DFT results

isolated neutral Co–Cu atom pair, lowest-energy state found, separate α and β spatial orbitals | scalar-relativistic r2SCAN | S² expectation value at an internuclear distance of 0.6 Å: 2.01 | S² expectation value at an internuclear distance of 0.7 Å: 2.01 | S² expectation value at an internuclear distance of 0.8 Å: 2.22 | S² expectation value at an internuclear distance of 0.9 Å: 6.01 | S² expectation value at an internuclear distance of 1 Å: 1.43 | S² expectation value at an internuclear distance of 1.1 Å: 0.79
thermal NiSi₂ ALD on Si-terminated NiSi₂(111) with the amidinate precursor Ni(Me-amd)2 pulsed before the co-reactant SiH₃CH₃, doses: 10 Pa for 2 s then 100 Pa for 10 s, with 5 s purges, Me-amd: N,N'-dimethylacetamidinate | a mean-field microkinetic model on RPBE//rev-vdW-DF2 (worse than guessing on published processes) (remark: this model missed its lab check; growth from the precursor alone may be false; the precursor already loosens a ligand as it lands; the model has no sink for the precursor's carbon, so any that stays limits growth; saturation is unsure, as dense layers rebuild the surface; no growth of NiSi2, with solid C favoured; that may be false, as this functional puts deposition too far uphill; not yet steady) | net Ni GPC at 200 °C: 0.0097 atoms/nm² | net Si GPC at 200 °C: 0.0079 atoms/nm² | net Ni GPC at 300 °C: 0.00 atoms/nm² | net Si GPC at 300 °C: 0.00 atoms/nm²
isolated neutral H–Cl atom pair, lowest-energy state found, separate α and β spatial orbitals | scalar-relativistic r2SCAN | net unpaired electron count at an internuclear distance of 0.6 Å: 0.00 | net unpaired electron count at an internuclear distance of 0.7 Å: 0.00 | net unpaired electron count at an internuclear distance of 0.8 Å: 0.00 | net unpaired electron count at an internuclear distance of 0.9 Å: 0.00 | net unpaired electron count at an internuclear distance of 1 Å: 0.00 | net unpaired electron count at an internuclear distance of 1.1 Å: 0.00
TiO₂ (anatase, 8 f.u.) with Sc on 2 of the Ti sites and 2 Li in interstitial positions, lowest in energy of the arrangements tried, relaxed to σij = 0, C2/m space group | LDA (remark: not checked against measurements; functionals give different space groups) | theoretical band gap: 2.01 eV